Crystal & Space group & System & Functional & Remark & Result \\
\hline
In$_2$S$_4$Zn & - & nanosheet & PBE+D3 & doubtful & work function 6.4 eV \\
In5P3Sb2 & R3m & (11-20) surface, 8.7 Å film & r²SCAN+D4 & - & surface energy 0.6 J/m² \\
TiCoGe & P-62m & - & DFT-PBEsol & - & density of states within about 0.4 eV of the Fermi level 0.817 states/eV per atom; spin polarisation near the Fermi level 3.59 %; largest spin moment on one atom 0.244 μB \\
Fe & - & (001) slab, ~14 Å thick, outermost Fe replaced by Co & DFT-PBEsol & doubtful & mean distance to the nearest neighbour 2.406 Å; height between the outermost atoms 12.56 Å; distance from a replaced site to the nearest atom of the rest of the film 2.446 Å \\
Mg$_4$N$_8$Si$_3$Sn & P3m1 & - & PET-OMAD-S+D3(BJ) (machine-learned potential) & - & shear modulus (Hill average) 77.31 GPa; Young's modulus (Hill average) 198.6 GPa; elastic constant C11 271.6 GPa; elastic constant C12 109.5 GPa; elastic constant C13 83.44 GPa; elastic constant C33 285.0 GPa \\
CGe$_3$ (11$\bar{2}$0) surface & P3m1 & thickness t = 3.6 Å & DFT (LDA) & - & surface energy 0.6 J/m² \\
AlB2-type YB2 & P6/mmm & Cl substituting for B, under -1% of biaxial strain in the (0001) plane, 1 in 16 & DFT-PBE & - & density of states within about 0.4 eV of the Fermi level 0.265 states/eV per atom \\
ordered Al$_{0.5}$In$_{0.5}$ & P4/mmm & - & MACE-MPA-0 (machine-learned potential) & doubtful: the cell and its end members may not have kept one structure & energy of mixing from Al and In in the Fm-3m structure 177.0 meV/atom \\
Bi$_2$Cl$_8$Hg$_3$S$_2$ & C2/m & - & DFT (LDA) & doubtful & electron effective mass 1.64 electron masses \\
ordered Sc$_{0.75}$In$_{0.25}$N & C2/m & Al$_{In}$, 1 out of 4 & SCAN & doubtful: it includes the strain energy of another functional's geometry & substitution energy -2.5 eV \\
O$_4$SSn & Pnma & nanosheet, 1 layer thick & DFT (LDA) & - & ionization energy 8.4 eV \\
AgAu$_3$ (010) surface & C2/m & thickness t = 8.6 Å & DFT-PBEsol & - & surface energy 1.2 J/m² \\